DFT results

| formula | system | functional | remark | electric quadrupole interaction constant C_Q(⁶⁷Zn) [MHz] |
|---|---|---|---|---|
| amorphous phase of InGaZnO₄ (3 K/ps quench) | Zn atom (bonded to 4 O; 3.32 Å from the defect) at interstitial H (charge -1; as H on metal; nearest metals Zn at 1.6 Å, Zn at 1.7 Å, Ga at 2.7 Å, In at 2.9 Å and In at 3.3 Å) | HSE06 on r2SCAN geometries | such values missed their lab check; a learned potential made the glass; usually not the lowest form at this charge | -32.4 |